Calculated properties

Crystal, Symmetry, System, Method, Remark, Result
Rb2Cd2PAs, #156, -, PET-MAD-S 1.6 (machine-learned potential), -, elastic constant C44 4.07 GPa; Poisson's ratio (Hill average) 0.306
MgZnIn4Se8, #160, -, PET-OMat-S (machine-learned potential), -, elastic constant C44 10.41 GPa; Poisson's ratio (Hill average) 0.380; longitudinal speed of sound in a polycrystal 3.559 km/s; transverse speed of sound in a polycrystal 1.566 km/s; elastic Debye temperature 176.5 K
Mn4Fe2PbSi, #115, -, SevenNet-l3i5 (machine-learned potential), doubtful: it relaxed to a cell whose proportions differ from the given one's by over 8%, elastic constant C44 72.38 GPa; Poisson's ratio (Hill average) 0.342; longitudinal speed of sound in a polycrystal 4.969 km/s; transverse speed of sound in a polycrystal 2.434 km/s; elastic Debye temperature 346.2 K
HfNbV2N4, #123, -, PET-OMat-S (machine-learned potential), -, elastic constant C44 95.04 GPa; Poisson's ratio (Hill average) 0.275; longitudinal speed of sound in a polycrystal 7.213 km/s; transverse speed of sound in a polycrystal 4.022 km/s; elastic Debye temperature 612.3 K
TiPtAl2, #123, -, MACE-MPA-0 (machine-learned potential), -, elastic constant C44 92.43 GPa; Poisson's ratio (Hill average) 0.320; longitudinal speed of sound in a polycrystal 5.432 km/s; transverse speed of sound in a polycrystal 2.794 km/s; elastic Debye temperature 375.2 K
CoPt12Pd3, #123, -, MACE-MPA-0 (machine-learned potential), -, elastic constant C44 85.75 GPa; Poisson's ratio (Hill average) 0.372; longitudinal speed of sound in a polycrystal 4.178 km/s; transverse speed of sound in a polycrystal 1.884 km/s; elastic Debye temperature 254.6 K
Al8Pb, #139, on the lattice of Al8Ge, PET-MAD-S 1.6 (machine-learned potential), -, elastic constant C44 45.76 GPa; Poisson's ratio (Hill average) 0.362; longitudinal speed of sound in a polycrystal 5.893 km/s; transverse speed of sound in a polycrystal 2.744 km/s; elastic Debye temperature 363.9 K
Co5Al4, I4/mmm, -, PET-OMat-S (machine-learned potential), -, elastic constant C44 109.2 GPa; Poisson's ratio (Hill average) 0.314; longitudinal speed of sound in a polycrystal 6.092 km/s; transverse speed of sound in a polycrystal 3.173 km/s; elastic Debye temperature 460.0 K
MgIrNiIn, #216, -, r2SCAN, -, elastic constant C44 92.42 GPa; Poisson's ratio (Hill average) 0.389
Cd5ZnSe4Te2, #156, -, SOGGA, -, elastic constant C44 11.94 GPa; Poisson's ratio (Hill average) 0.371; longitudinal speed of sound in a polycrystal 3.442 km/s; transverse speed of sound in a polycrystal 1.558 km/s; elastic Debye temperature 170.6 K
MgPbSnSe3, #156, -, MACE-MPA-0 (machine-learned potential), -, elastic constant C44 32.91 GPa; Poisson's ratio (Hill average) 0.306; longitudinal speed of sound in a polycrystal 3.588 km/s; transverse speed of sound in a polycrystal 1.897 km/s; elastic Debye temperature 212.2 K
MgCd5S3Te3, #156, on the lattice of MgHg5S3Te3, PET-OMAD-S (machine-learned potential), -, elastic constant C44 10.09 GPa; Poisson's ratio (Hill average) 0.362; longitudinal speed of sound in a polycrystal 3.479 km/s; transverse speed of sound in a polycrystal 1.619 km/s; elastic Debye temperature 175.6 K